Simulation summary

With r2SCAN+rVV10//rev-vdW-DF2, we obtain for MoOI3/Mo(321) (remark: the same calculation in rev-vdW-DF2 missed its lab check; a pose with a barely broken bond is lower; some starts fell apart, so it may be short-lived) an adsorption energy (negative values indicate binding) of -8.11 eV and an E_form using solid Mo and HI, H2O and H2 gases as references of -8.94 eV.
With ωB97M-V//ωB97X-D3(BJ), we obtain for the gas-phase abstraction RuCl2(CO)3 + SiH3 → RuCl(CO)3 + SiH3Cl (remark: this method missed its lab check on transition metals' reaction enthalpies) a ΔHr(T = 298 K) of -177.3 kJ/mol, a ΔG of reaction at 100 °C and 1 bar of -180.1 kJ/mol, a ΔG of reaction at 200 °C and 1 bar of -180.7 kJ/mol, a ΔG of reaction at 300 °C and 1 bar of -181.3 kJ/mol and a ΔG of reaction at 400 °C and 1 bar of -181.8 kJ/mol.
With HSE06 + Boltzmann transport with a constant mean free path, we obtain for B32 LiGa (structure optimized with r2SCAN) (remark: not checked against measurements) a transverse orbital magnetoresistance ratio averaged over three axes for field times mean free path of 100 T nm of 6.7 %, a transverse orbital magnetoresistance ratio averaged over three axes for field times mean free path of 1000 T nm of 200 %, a longitudinal orbital MR (three-axis average, field × mean free path = 100 T nm) of 4.1 % and a longitudinal orbital MR (three-axis average, field × mean free path = 1000 T nm) of 76 %.
Calculations on PtSn4-type IrSn4 (at the r2SCAN equilibrium geometry, lattice constants ordered c < a < b) with HSE06 + Boltzmann transport with a constant mean free path (remark: the same calculation in r2SCAN missed its lab check) yield an effective carrier density derived from the magnitude of the averaged Hall coefficient at 295 K of 1.21 ×10²² cm⁻³ and a μH(295 K) per nm of mean free path of 2.58 cm²/(V s).
Calculations on the reaction MoO2Cl2 → MoOCl2* + O* at a full inhibitor layer of butylphosphonic acid (bound by BuPO3H2 → PC4H10O3* + ½ H2; 5.7 per nm²) on clean Ru(0001) (1.57 nm² periodic slab model) with optB88-vdW//r2SCAN+rVV10 (remark: not checked against measurements; includes a rearrangement of the surface; other bonds change too; the inhibitors move aside, over an unknown barrier; the reference layer relaxed to a lower form) yield a ΔE_rxn (separated reactants → adsorbed products) of -0.34 eV.
Calculations on a freestanding (011)-oriented ZrO2 thin film 4 cation layers thick, cut from the ferroelectric orthorhombic Pca2_1 phase (polar c axis, 38 Å² surface cell with 3 H2O adsorbed per face and 1 H⁺ moved from the P+ face to the P− face) with r2SCAN+rVV10 (remark: not checked against measurements) yield a mean M–(μ_3-O) bond distance on the face with negative bound charge of 2.11 Å, a mean Bader charge on O atoms coordinated to 3 cations on the negatively poled surface of -1.32 e, an average length of the bond from OH to its 1 coordinating metal ion at the negative polar termination of 2.09 Å, an average Bader charge qB of OH attached to 1 cation on the negatively polarised face of -0.68 e, an average cation–OH bond length for 2-fold coordinated OH on the negative polar surface of 2.22 Å and an avg. Bader partial charge of OH (bound to 2 cations, negative polar surface) of -0.71 e.
Calculations on an isolated Mo atom on Cu(100) precovered with 1/4 monolayer of N with transition-state theory on PBEsol (remark: not checked against measurements; the adatom is metastable, as it's lower once it enters or rearranges the surface; the added element's arrangement is assumed; the prefactor is assumed, and may be tenfold off) yield a jump rate per path along the easiest diffusion direction at 25 °C of 1.8e-11 s⁻¹, a jump rate per path along the easiest diffusion direction at 100 °C of 1.2e-06 s⁻¹, a jump rate per path along the easiest diffusion direction at 250 °C of 0.41 s⁻¹ and a jump rate per path along the easiest diffusion direction at 400 °C of 520 s⁻¹.
With LAK + Boltzmann transport with a constant mean free path, we obtain for NbSn2 [#70] (r2SCAN-optimized geometry with lattice parameters a < b < c) (remark: the same calculation in r2SCAN missed its lab check) an effective carrier density derived from the magnitude of the averaged Hall coefficient at 295 K of 11.2 ×10²² cm⁻³ and a μH(295 K) per nm of mean free path of 0.269 cm²/(V s).